pristine Ru(0001), ordered monolayer of the thiol C11H22S (R-SH → RS* + ½ H2, R = undec-10-enyl), coverage 3.97 molecules nm⁻², 1 per surface cell by rev-vdW-DF2 (remark: this kind of calculation missed its lab check; such tilts were far too large) → tilt of the tails from the surface normal 49 degrees
pristine Cu(111), ordered monolayer of the phosphonic acid C18H39O3P (R-PO(OH)2 → RPO3* + H2, R = octadecyl), coverage 3.64 molecules nm⁻², 1 per surface cell by rev-vdW-DF2 (remark: this kind of calculation missed its lab check; such tilts were far too large) → tilt of the tails from the surface normal 51 degrees
pristine W(110), ordered monolayer of the thiol C8H18S (R-SH → RS* + ½ H2, R = octyl), coverage 3.54 molecules nm⁻², 1 per surface cell by rev-vdW-DF2 (remark: this kind of calculation missed its lab check; such tilts were far too large) → tilt of the tails from the surface normal 51 degrees
bare anatase TiO2(101), ordered monolayer of the sulfonic acid C12H26O3S (R-SO3H → RSO3* + H*, R = dodecyl, H* on a surface anion), 2.58 molecules per nm², 1 per cell by rev-vdW-DF2 (remark: this kind of calculation missed its lab check; such tilts were far too large) → tilt of the tails from the surface normal 62 degrees
pristine Mo(110), ordered monolayer of the phosphonic acid C8H19O3P (R-PO(OH)2 → RPO3H* + ½ H2, R = octyl), coverage 3.58 molecules nm⁻², 1 per surface cell by rev-vdW-DF2 (remark: this kind of calculation missed its lab check; such tilts were far too large) → tilt of the tails from the surface normal 47 degrees
clean (-111) surface of monoclinic HfO2, ordered monolayer of the phosphonic acid C11H25O4P (R-PO(OH)2 → RPO3H* + H*, R = 11-hydroxyundecyl, H* on a surface anion), coverage 2.29 molecules nm⁻², 1 per surface cell by rev-vdW-DF2 (remark: this kind of calculation missed its lab check; such tilts were far too large; protons moved, so the layer isn't quite the equation's product) → tilt of the tails from the surface normal 66 degrees
pristine Co(0001), ordered monolayer of the phosphonic acid C12H27O3P (R-PO(OH)2 → RPO3H* + ½ H2, R = dodecyl), coverage 3.81 molecules nm⁻², 1 per surface cell by rev-vdW-DF2 (remark: this kind of calculation missed its lab check; such tilts were far too large) → tilt of the tails from the surface normal 52 degrees
hydroxylated α-Al2O3(0001), with 15.3 bridging OH per nm², ordered monolayer of the silanetriol C11H26O4Si (O-H* + R-Si(OH)3 → O-Si(OH)2R* + H2O, R = 11-hydroxyundecyl), 5.11 molecules per nm², 1 per cell by rev-vdW-DF2 (remark: this kind of calculation missed its lab check; such tilts were far too large; the silanes aren't cross-linked) → tilt of the tails from the surface normal 13 degrees
clean Cu2O(111) surface, ordered monolayer of the sulfonic acid C10H5F17O3S (R-SO3H → RSO3* + H*, R = 1H,1H,2H,2H-perfluorodecyl, H* on a surface anion), coverage 3.23 molecules nm⁻², 1 per surface cell by rev-vdW-DF2 (remark: this kind of calculation missed its lab check; such tilts were far too large; a non-stoichiometric surface may be more stable; includes a rearrangement of the surface) → tilt of the tails from the surface normal 39 degrees